α-quartz SiO2, +1% biaxial strain in the (0001) plane by DFT-LDA -> total energy per atom referenced to zero strain 0.303 meV atom⁻¹, ⟨σ∥⟩ (tension positive) 0.786 GPa
NbW (Cmm2) by DFT (PBEsol) -> average DOS within approximately ±0.2 eV of the Fermi level 0.649 states/eV per atom
W2TaMo (No. 123) by DFT (PBEsol) -> elastic Debye temperature θD 364.5 K
ordered W0.5Mo0.5S2, atomically thin sheet by DFT (PBEsol) -> conduction band minimum below the vacuum level 5.66 eV
TiNbC2 (No. 166) by DFT-LDA -> volume 10.3 Å³/atom
Zn2RbAsSe (No. 119) by DFT (PBEsol) -> heat of formation -0.38 eV/atom
Al3Ga2N2As3 (No. 8) by DFT (PBEsol) -> theoretical band gap 0.00 eV
CoNi3Si8 (R-3m), +2% uniaxial strain along [100] by r2SCAN+rVV10 -> average DOS within approximately ±0.4 eV of the Fermi level 0.186 states/eV per atom, total energy per atom referenced to zero strain 2.990 meV atom⁻¹, uniaxial tensile stress (negative in compression) 4.044 GPa
CuLi2NaO2 (No. 107), -3% biaxial strain in the (001) plane by DFT (PBEsol) -> total energy per atom referenced to zero strain 6.682 meV atom⁻¹, ⟨σ∥⟩ (tension positive) -2.923 GPa
TiZrBa2O6 (No. 123), -2% uniaxial strain along [001] by GLLB-SC -> average electron effective mass 0.82 m_e
ordered CdS0.5Te0.5 (No. 8), +1% biaxial strain in the (010) plane by PET-OMAD-S+D3(BJ) (machine-learned potential) -> volume 28.4 Å³/atom
ordered MnTe0.5Se0.5 (No. 166), +4.5% shear strain between [11-20] and [0001] by DFT-LDA -> total magnetic moment per atom 0.00 μB per atom
VMoN2 (No. 25) by SevenNet-l3i5 (machine-learned potential) -> VRH shear modulus G 132.9 GPa, VRH-averaged elastic modulus E 353.1 GPa, νH 0.328, polycrystalline longitudinal elastic wave velocity vl 8.239 km/s, speed of sound (shear waves, polycrystal) 4.167 km/s, elastic Debye temperature θD 657.0 K
Sc2GaInN4 (No. 160) by DFT (PBE) -> volume 14.3 Å³/atom
Al2GaSb2As (No. 156), +3% biaxial strain in the (10-10) plane, other dimensions held by DFT (PBE) -> nearest-neighbor distance averaged over all atoms 2.626 angstrom, smallest first-neighbour distance of antimony 2.687 angstrom, longest Sb bond length in the first coordination shell 2.765 angstrom
Zn5MgSTe5 (No. 156), on the lattice of CdZn5STe5 by PET-MAD-S 1.6 (machine-learned potential) -> stiffness matrix element C44 17.59 GPa, νH 0.292, polycrystalline longitudinal elastic wave velocity vl 3.838 km/s, speed of sound (shear waves, polycrystal) 2.080 km/s, elastic Debye temperature θD 227.6 K
GaIn2ScN4 (No. 156), +2.4% biaxial strain in the (0001) plane by DFT (PBE) -> lattice parameter along the a axis 3.560 angstrom, c-axis length 10.99 angstrom, calculated density 5.512 g/cm³, nearest-neighbor distance averaged over all atoms 2.091 angstrom, smallest first-neighbour distance of nitrogen 1.959 angstrom, longest N bond length in the first coordination shell 2.215 angstrom
ordered Ta0.5Nb0.5N (No. 5) by DFT (PBE) -> orientationally averaged effective hole mass (harmonic average) 0.227 m_e
NiCoV2Si8 (No. 160), +2% biaxial strain in the (0001) plane by DFT (PBE) -> volume 14.5 Å³/atom
Sn3Sr2BaO9 (No. 123) by DFT (PBEsol) -> volume 13.6 Å³/atom
MoW2O9 (No. 65), -0.75% uniaxial strain along [010] by DFT (PBE) (remark: doubtful: the gap is so narrow that the bands may be inverted) -> average electron effective mass 0.23 m_e
AlCuNBr (No. 24), +1.6% biaxial strain in the (001) plane by DFT (PBEsol) -> longest N bond length in the first coordination shell 1.928 angstrom, out-of-plane strain ε⊥ for the (001) orientation -1.533 %
Sn2W (No. 180) by DFT (PBEsol) -> volume 19.2 Å³/atom
CuGe2SnO5 (No. 156), +1.5% uniaxial strain along [1-100] by rev-vdW-DF2 -> lattice parameter along the a axis 3.203 angstrom, c-axis length 15.15 angstrom, calculated density 5.085 g/cm³, nearest-neighbor distance averaged over all atoms 2.016 angstrom, smallest first-neighbour distance of tin 2.094 angstrom, longest Sn bond length in the first coordination shell 2.135 angstrom